Calculated properties

## 3C-SiC (space group F-43m, cubic), C_Si-Al_Si associate, 3C structure, spin-1/2 center with net charge 0 and roughly Cs symmetry
PBEsol on HSE06 geometries results
spin population summed over all Al atoms: 0.04 electrons
spin population summed over all C atoms: 0.89 electrons
spin population summed over all Si atoms: 0.07 electrons